[r2SCAN meta-GGA] Si diffusing along the Σ7 (321) grain boundary with symmetric tilt about [-111] in face-centred cubic Ir (remark: this method missed its lab check): migration barrier of the pair of substitutional Si and a vacancy on Ir sites (along [-111]) = 1.30 eV, migration barrier of the pair of substitutional Si and a vacancy on Ir sites (along [1-45]) = 1.42 eV, migration barrier of the Si interstitial or interstitialcy (along [-111]) = 2.32 eV, migration barrier of the Si interstitial or interstitialcy (along [1-45]) = 2.72 eV